WC predicts that Hf₃TiCN₃ (Pm-3m, no. 221) has a density of states within about 0.2 eV of the Fermi level of 0.363 states/eV per atom. optB88-vdW predicts that SrCaPt₂Ga (Imm2, no. 44) (-0.5% biaxial strain in the (010) plane) has a density of states within about 0.2 eV of the Fermi level of 0.397 states/eV per atom. rev-vdW-DF2 gives Bi₂Sb₂SeTe₅ (C2/m, no. 12) an energy of formation of -0.20 eV per atom. PET-OMat-S+D3(BJ) (machine-learned potential) predicts that CaO2 (Pna21) (-1% biaxial strain in the (001) plane) has an energy relative to the unstrained cell of 1.327 meV/atom and a mean in-plane stress, positive in tension of -1.723 GPa. PET-MAD-S 1.6 (machine-learned potential) gives Sn₂SSe (I4₁/amd, no. 141) (at 2 GPa) a volume of 25.2 Å³ per atom. MN12-SX gives Pb₃S₂Te (P-3m1, no. 164) a theoretical smallest direct gap of 1.286 eV. r²SCAN+D3(BJ)-ATM predicts that ZrNbWPd (Immm, no. 71) has a volume of 17.2 Å³ per atom. DFT-r2SCAN gives NaLi2O9 (Imm2) a lattice constant a of 5.054 Å, a lattice constant b of 8.687 Å, a lattice constant c of 5.662 Å, a density of 2.416 g/cm³ and a mean distance to the nearest neighbour of 1.553 Å. DFT-r2SCAN gives PtNiAl₂ (Fm-3m, no. 225) a volume of 13.2 Å³ per atom. DFT-HSE06 predicts that CsInMo₂O₈ (P-3m1, no. 164) has an energy of formation of -1.99 eV per atom. HISS gives AgPdSn (Pmc2₁, no. 26) (on the lattice of AgInSn) a theoretical band gap of 0.00 eV. rSCAN predicts that TiAuAg₂ (I4/mmm, no. 139) (on the lattice of ScAuAg2) has a net moment of 0.32 μB per atom. DFT-PBEsol gives Ti2Pd3 (C2/m) a density of states within about 0.2 eV of the Fermi level of 1.037 states/eV per atom. rVV10 gives BaBi2S4 (R-3m) (on the lattice of SrBi2S4) a lowest optical phonon at the zone centre (negative if imaginary) of 32.00 cm⁻¹. r²SCAN+rVV10 gives GeSi₃ (P2/m, no. 10) a volume of 20.6 Å³ per atom. DFT-HSE06 gives HfW₂N₂ (Immm, no. 71) a density of states within about 0.2 eV of the Fermi level of 0.261 states/eV per atom.